Calculated properties

amorphous In-Ga oxide (In:Ga = 1:2), O atom (bonded to 3 Ga; 3.88 Å from the defect) at an O vacancy holding one H (charge -1; as H on metal; the missing O was bonded to 1 In and 3 Ga; nearest metals Ga at 1.4 Å, Ga at 2.0 Å, Ga at 2.3 Å, In at 3.1 Å and Ga at 3.3 Å) by LAK on r2SCAN geometries (remark: such values missed their lab check; a learned potential made the glass; metals trap two of the electrons, and in HSE06 such forms are almost never as stable as charge +1) -> nuclear quadrupole coupling constant C_Q of ¹⁷O -3.10 MHz
Ta(CH3)3Cl2 + PH3 → Ta(CH3)2(PH2)Cl2 + CH4 (gas-phase protonolysis) by ωB97X-D3(BJ) -> ΔS‡(298 K, 1 bar) relative to separated reactants on the singlet surface -169.6 J/(mol K), ZPE contribution to ΔH‡ relative to the separated reactants on the singlet surface 9.5 kJ mol⁻¹
three-coordinated Ge defect (2 × Ge, 1 × O neighbors) near the interface of Ge(001) with GeO2, 0.9 Å into the Ge from interface 1, total charge 0, reaction: Ge-H + NH3 → Ge-NH2 + H2 by r2SCAN+rVV10 (remark: one path at one site in one model; the bonds that change differ from those named; an end point may not be fully relaxed; may include a change elsewhere in the stack; more than one step, with one saddle converged; not checked against measurements) -> Ea,rev 1.93 eV
bare TiC(100), ordered monolayer of the carboxylic acid C7H6O2 (R-COOH → RCOO* + ½ H2, R = phenyl), 4.29 molecules per nm², 2 per cell by BEEF-vdW on rev-vdW-DF2 geometries (remark: not checked against measurements) -> grafting energy per molecule from the vapour onto the ungrafted surface (favourable when negative) -1.08 eV, substrate workfunction (WF) before SAM deposition 4.65 eV